| compound | space group | system | lab value | method | result |
|---|---|---|---|---|---|
| SnFe3Ge2 | P6/mmm | -0.5% uniaxial strain along [11-20] | - | SevenNet-l3i5 (machine-learned potential) | lowest zone-center optical phonon frequency (negative if imaginary) 46.58 cm⁻¹ |
| Zn2Al2Se3Te2 | P-3m1 | - | - | PET-OMAD-S+D3(BJ) (machine-learned potential) | lowest zone-center optical phonon frequency (negative if imaginary) -63.95 cm⁻¹ |
| epsilon-Ag3Sn | Pmmn | -1% biaxial strain in the (001) plane | - | r²SCAN | lowest zone-center optical phonon frequency (negative if imaginary) 57.88 cm⁻¹ |
| Ca3AgMg2 | P4/mmm | - | - | MACE-MPA-0 (machine-learned potential) | lowest zone-center optical phonon frequency (negative if imaginary) 58.87 cm⁻¹ |
| Ni2CuSi | I4/mmm | - | - | GGA-PBEsol | lowest zone-center optical phonon frequency (negative if imaginary) 165.7 cm⁻¹ |
| Bi3AlSe6 | R3m | - | - | r2SCAN+D3(BJ) | lowest zone-center optical phonon frequency (negative if imaginary) 15.91 cm⁻¹ |
| NH4I | Imm2 | - | NH4I (phase not stated): refractive index 1.7031 (at 589 nm, cubic) | r²SCAN | lowest zone-center optical phonon frequency (negative if imaginary) -111.0 cm⁻¹; average ε∞ 2.784; n∞ (orientational average) 1.669 |
| InTe (indium monotelluride) | C2/m | - | - | rVV10 | lowest zone-center optical phonon frequency (negative if imaginary) 28.84 cm⁻¹ |
| P4Se3 (tetraphosphorus triselenide) | Pnma | - | - | PET-OMat-S+D3(BJ) (machine-learned potential) | lowest zone-center optical phonon frequency (negative if imaginary) 26.44 cm⁻¹ |
| Ta4Pt | R-3m | - | - | PET-OMat-S (machine-learned potential) | lowest zone-center optical phonon frequency (negative if imaginary) 97.63 cm⁻¹ |
| Ti2VSi3 | Amm2 | +1.6% biaxial strain in the (100) plane, other dimensions held | - | GGA-PBEsol | lowest zone-center optical phonon frequency (negative if imaginary) 143.0 cm⁻¹ |
| MgGe2Zn2O5 | R3m | - | - | GGA-PBEsol | lowest zone-center optical phonon frequency (negative if imaginary) -61.03 cm⁻¹ |